DFT results

formula; space group; theory; density [g/cc]; energy above the lowest-energy combination of other phases [meV atom⁻¹]; cohesion energy [eV/atom]; electronic density of states at the Fermi level N(EF) [per eV per atom]
tetragonal VMo2O6; P4_2/mnm, #136; r2SCAN; 5.89; 29; 5.93; 0.31